Calculated properties

Calculations on MnCoIr2 in I4/mmm with r²SCAN yield a largest site-resolved magnetic moment of 3.24 Bohr magnetons, a J_s of 0.02 T, a Fermi-level spin polarization magnitude of 44 % and an energy of the lowest non-ferromagnetic order relative to the ferromagnetic state of -166 meV per magnetic atom. With r²SCAN, we obtain for Nb7O8 in Cmmm a net spin moment of 0.00 Bohr magnetons per atom.